Computed values

At the DFT-r2SCAN level, N on Si's site near the interface of pseudomorphic Si0.75Ge0.25 on Si(001) (0.3 Å into the Si0.75Ge0.25 from interface 1, at a site bonded to 1 Ge + 3 Si) (remark: one site in one model; the same calculation in HSE06 missed its lab check) shows an E(0/-1) − E_V, with E_V of Si0.75Ge0.25 of 0.34 eV.